{"compound": "surface reaction CH₂CO* → CH₂C* + O* on the Si-terminated IrSi(011) surface (axes b < a < c)", "method": "RPBE//rev-vdW-DF2", "remark": "not checked against measurements", "ΔE of reaction with adsorbates at infinite separation [eV]": 0.81}
{"compound": "surface reaction RuOF_ads → RuO_ads + F_ads on Ru(0001) with 5.9 × 10¹⁴ cm⁻² of preadsorbed N", "system": "supercell area of 1.02 nm²", "method": "RPBE//rev-vdW-DF2", "remark": "this method puts whole depositions too far uphill", "ΔE of reaction with adsorbates at infinite separation [eV]": -0.25}
{"compound": "decomposition of adsorbed CCHCCHC to adsorbed CHCCHC and adsorbed atomic carbon on the Rh(111) surface", "method": "optB88-vdW//rev-vdW-DF2", "remark": "not checked against measurements", "ΔE of reaction with adsorbates at infinite separation [eV]": 0.00}
{"compound": "the reaction PH* → H* + P* on Ru/Si-terminated CsCl-type RuSi(110)", "method": "rev-vdW-DF2", "remark": "not checked against measurements", "ΔE of reaction with adsorbates at infinite separation [eV]": -0.15}
{"compound": "(2×1) Si(100) with one hydrogen atom chemisorbed on each atom of the surface dimers", "system": "etch step F2(g) → F (on a further Si) + F (on the site's own Sn and its neighbour Si), with the surface's Sn-Si parted (the first reaction of F2 near the Sn-Si back bond of (*Si)2(*SiH)SnH; Sn in place of the reacting Si atom), cell area 1.18 nm²", "method": "HSE06-D3(BJ)//r2SCAN+rVV10", "remark": "not checked against measurements", "reaction energy ΔE_r (product relative to isolated reactants) [eV]": -5.85}
{"compound": "methyl-functionalized amorphous SiO₂ (model of SiOCH) with 2.8 Si-CH₃/nm² and 1.4 OH/nm²", "system": "reaction [C4H12NSi]* + Ru(chd)(CO)3 → [C4H12NSi]Ru(chd)(CO)2* + CO (Ru(chd)(CO)3 = tricarbonyl(1,3-cyclohexadiene)ruthenium) at a full inhibitor layer of bis(dimethylamino)dimethylsilane (bound by SiMe2(NMe2)2 + H* → SiC4H12N* + C2H7N; 0.7 per nm²), surface cell area 1.45 nm²", "method": "r2SCAN+rVV10", "remark": "not checked against measurements; one patch of a glass that a learned potential made; the slab may have a lower form", "reaction energy from the separated reactants to the adsorbed products [eV]": 0.63, "ΔE, separated reactants → separated products [eV]": 0.78}
{"compound": "(110) RuAl with 1.0 Br nm⁻² on its terrace", "system": "etch step *AlBr + *Br → AlBr2(g) (the Al is an adatom, and takes Br from the terrace), 1.00 nm² supercell", "method": "r2SCAN+rVV10", "remark": "not checked against measurements; its electronic state is in doubt; r2SCAN+rVV10's magnetism here may be an artefact", "E_rxn to the adsorbed product state [eV]": 0.41}
{"compound": "the reaction SiCl2F2* → SiClF2* + Cl* on Si/Ti-terminated C54-TiSi2(131) (axes a < b < c)", "method": "rev-vdW-DF2", "remark": "not checked against measurements", "ΔE of reaction with adsorbates at infinite separation [eV]": -2.28}
{"compound": "reaction of adsorbed NH₃ with adsorbed Br to produce adsorbed NH₂ and HBr on the Mo/N-terminated (001) surface of β-Mo₂N", "method": "optB88-vdW//rev-vdW-DF2", "remark": "not checked against measurements; the program warned about an electronic state", "ΔE of reaction with adsorbates at infinite separation [eV]": 1.95}
{"compound": "reaction Ti(CH3CH(CH2)CH3)Cl3* + H* → TiCl3* + CH3CH(CH3)CH3* on Al-terminated γ-TiAl(110)", "method": "rev-vdW-DF2", "remark": "this method puts whole depositions too far uphill", "ΔE of reaction with adsorbates at infinite separation [eV]": 0.13}
{"compound": "clean Cu(111) surface", "system": "reaction Hthd → C11H19O2* + H* (by C-H scission; Hthd = 2,2,6,6-tetramethyl-3,5-heptanedione (enol)), surface cell area 1.48 nm²", "method": "optB88-vdW//r2SCAN+rVV10", "remark": "not checked against measurements", "reaction energy from the separated reactants to the adsorbed products [eV]": 0.08}
{"compound": "clean Pt(111) surface", "system": "reaction AcOH → OAc* + H* (by O-H scission; AcOH = acetic acid), surface cell area 1.07 nm²", "method": "optB88-vdW//r2SCAN+rVV10", "remark": "not checked against measurements; its electronic state is in doubt", "reaction energy from the separated reactants to the adsorbed products [eV]": -0.66}
{"compound": "CHCHCHCHCH(ads) → CHCHCHCH(ads) + CH(ads) on hexagonal MoSi₂(101̄1) (Si termination)", "method": "r2SCAN+rVV10//rev-vdW-DF2", "remark": "not checked against measurements", "ΔE of reaction with adsorbates at infinite separation [eV]": -0.23}
{"compound": "the reaction CH2CHCH* → CHCHCH* + H* on Ni-terminated δ-Ni2Si(100) (axes b < a < c)", "method": "r2SCAN+rVV10//rev-vdW-DF2", "remark": "not checked against measurements", "ΔE of reaction with adsorbates at infinite separation [eV]": -0.02}
{"compound": "MoI* dissociation to Mo* and I* on the Mo(111) surface", "method": "rev-vdW-DF2", "remark": "this method puts whole depositions too far uphill", "ΔE of reaction with adsorbates at infinite separation [eV]": -0.11}
{"compound": "CH₃CH₂C(O)CHCHCHCH* + O* → CH₃CHC(O)CHCHCHCH* + OH* on Ni(111)", "method": "RPBE//rev-vdW-DF2", "remark": "not checked against measurements; close to its periodic image, so may depend on the cell's size", "ΔE of reaction with adsorbates at infinite separation [eV]": 0.22}